First-principles data

| compound | system | theory | remark | computed gap of the thin slab with its surface states (after the step, with any gaseous product gone) [eV] | highest occupied level of the slab (after the step, with any gaseous product gone, relative to vacuum) [eV] | lowest unoccupied level of the slab (after the step, with any gaseous product gone, relative to vacuum) [eV] |
|---|---|---|---|---|---|---|
| dimerized silicon (100)-(2×1) whose dimers each carry one hydrogen atom and one OH group, the latter always on the same side of the row | reaction O-H* + O-SiH3* → (O)2SiH2* + H2 (later ligand exchange; following O-H* + SiH3(NiPr2) → O-SiH3* + HNiPr2; the grafted Si is bonded to one O of the surface), 1.18 nm² supercell | HSE06-D3(BJ)//r²SCAN+rVV10 | its k-points omit Γ, so the gap may be too wide; may be largely strain | 1.99 | -5.43 | -3.43 |